First-principles data

When Pt2Si3 (P63/mmc) ([11-20] axis strained uniaxially by -0.5%) is calculated with DFT (r2SCAN), the volume is 16 Å³ per atom.